Computed values

Within LDA, AlAgTa in I4mm (on the lattice of TaPtAl) is found to have a density of electronic states g(E) within roughly 0.2 eV on either side of the Fermi level of 0.465 states/eV per atom and an average v_F of 4.340 10⁵ m/s.
Within PBEsol, NbTa₂CN₂ in Pm is found to have a density of electronic states g(E) within roughly 0.2 eV on either side of the Fermi level of 0.228 states/eV per atom, a Hill-averaged shear modulus G_H of 171.5 GPa, a VRH Young's modulus of 432.9 GPa, a directionally averaged bare plasma frequency of 3.642 eV, a ρ_0λ averaged over transport directions of 19.83 10⁻¹⁶ Ω m² and a polycrystalline Poisson's ratio ν (Hill average) of 0.262.
Within r2SCAN, ordered PbGe₀.₅Sn₀.₅ in P3m1 is found to have a density of electronic states g(E) within roughly 0.2 eV on either side of the Fermi level of 0.160 states/eV per atom.
Within HSE06, RuKSe₂ in R3m is found to have a density of electronic states g(E) within roughly 0.2 eV on either side of the Fermi level of 0.441 states/eV per atom and an average v_F of 2.948 10⁵ m/s.
Au₄HfSc in P4/mmm was studied in AM05, where its density of electronic states g(E) within roughly 0.2 eV on either side of the Fermi level equals 0.277 states/eV per atom.
Within PBEsol, C54 TiSi2 in Fddd (+2.4% uniaxial strain along [100]) is found to have a density of electronic states g(E) within roughly 0.2 eV on either side of the Fermi level of 0.361 states/eV per atom, an E_strain of 7.361 meV atom⁻¹ and a tension-positive uniaxial stress of 6.823 GPa.
Within LDA, PbSi₃C₃Sn in Pm (+2% biaxial strain in the (001) plane, other dimensions held) is found to have a density of electronic states g(E) within roughly 0.2 eV on either side of the Fermi level of 0.264 states/eV per atom, an E_strain of 10.58 meV atom⁻¹ and a direction-averaged in-plane stress σ_ip (positive for tension) of 5.396 GPa.
ordered RaFe₂As₀.₅P₁.₅ in Amm2 was studied in LDA, where its density of electronic states g(E) within roughly 0.2 eV on either side of the Fermi level equals 0.509 states/eV per atom.
Within SCAN, MoTi₂Ta₂P₅ in P6̄m2 is found to have a density of electronic states g(E) within roughly 0.2 eV on either side of the Fermi level of 0.424 states/eV per atom, a DOS spin polarization near E_F of -42.20 % and a maximum site-projected spin moment of 0.409 Bohr magnetons.
Within PBEsol, InCu₂Ba₂ in Immm is found to have a density of electronic states g(E) within roughly 0.2 eV on either side of the Fermi level of 0.662 states/eV per atom, a Hill-averaged shear modulus G_H of 15.68 GPa, a VRH Young's modulus of 41.23 GPa, a polycrystalline Poisson's ratio ν (Hill average) of 0.315, a longitudinal sound velocity v_l (polycrystalline) of 3.001 km s⁻¹ and a shear sound speed (polycrystalline) of 1.560 km s⁻¹.
Au₇Ni in Fm3̄m was studied in MN12-SX, where its density of electronic states g(E) within roughly 0.2 eV on either side of the Fermi level equals 0.259 states/eV per atom.
Within HSEsol, TiTa2Si2C5 in P3m1 is found to have a density of electronic states g(E) within roughly 0.2 eV on either side of the Fermi level of 0.292 states/eV per atom, a Hill-averaged shear modulus G_H of 95.70 GPa, a VRH Young's modulus of 250.7 GPa, an elastic stiffness constant C11 of 383.5 GPa, an elastic stiffness constant C12 of 133.4 GPa and an elastic stiffness constant C13 of 132.1 GPa.
Ag in Fm3̄m was studied in optB86b-vdW, where its density of electronic states g(E) within roughly 0.2 eV on either side of the Fermi level equals 0.266 states/eV per atom, its average v_F equals 14.16 10⁵ m/s, its directionally averaged bare plasma frequency equals 9.146 eV and its ρ_0λ averaged over transport directions equals 8.456 10⁻¹⁶ Ω m². Measurements on it find a plasma energy of 9.01 eV.
FeReB₂ in Amm2 (on the lattice of MnFeB2) was studied in PBEsol, where its density of electronic states g(E) within roughly 0.2 eV on either side of the Fermi level equals 0.767 states/eV per atom, its average v_F equals 2.755 10⁵ m/s, its DOS spin polarization near E_F equals -35.01 % and its maximum site-projected spin moment equals 0.924 Bohr magnetons.
Ga₃Au₂Ca in P6/mmm was studied in TM, where its density of electronic states g(E) within roughly 0.2 eV on either side of the Fermi level equals 0.283 states/eV per atom.
Within PBEsol, AlB4As5 in R3m is found to have a density of electronic states g(E) within roughly 0.2 eV on either side of the Fermi level of 0.103 states/eV per atom.
Ti₂Hf in P6̄2m (on the lattice of HfZr2) was studied in HSE06, where its density of electronic states g(E) within roughly 0.2 eV on either side of the Fermi level equals 0.692 states/eV per atom.
Within r2SCAN, Mo₂TiTaSi₄ in Pm is found to have a density of electronic states g(E) within roughly 0.2 eV on either side of the Fermi level of 0.445 states/eV per atom.
NiTe in R3̄m (+2% uniaxial strain along [1-100], other dimensions held) was studied in r2SCAN, where its density of electronic states g(E) within roughly 0.2 eV on either side of the Fermi level equals 0.677 states/eV per atom and its average v_F equals 5.046 10⁵ m/s.
Within HISS, SnZnRhRu in F4̄3m is found to have a density of electronic states g(E) within roughly 0.2 eV on either side of the Fermi level of 0.206 states/eV per atom and an average v_F of 10.86 10⁵ m/s.
Within PBEsol, NiY in Pm3̄m is found to have a density of electronic states g(E) within roughly 0.2 eV on either side of the Fermi level of 0.661 states/eV per atom, an average v_F of 6.179 10⁵ m/s, a directionally averaged bare plasma frequency of 6.057 eV and a ρ_0λ averaged over transport directions of 8.333 10⁻¹⁶ Ω m².
Within r2SCAN, Al₄AgNi₂Ru in P4/mmm is found to have a density of electronic states g(E) within roughly 0.2 eV on either side of the Fermi level of 0.458 states/eV per atom.
Within PBEsol, CoSi in Pnma (-1.2% biaxial strain in the (001) plane) is found to have a density of electronic states g(E) within roughly 0.2 eV on either side of the Fermi level of 0.547 states/eV per atom, an E_strain of 3.461 meV atom⁻¹ and a direction-averaged in-plane stress σ_ip (positive for tension) of -4.361 GPa.
Within MS0, Au₆PdCd in I4/mmm (remark: doubtful) is found to have a density of electronic states g(E) within roughly 0.2 eV on either side of the Fermi level of 0.308 states/eV per atom.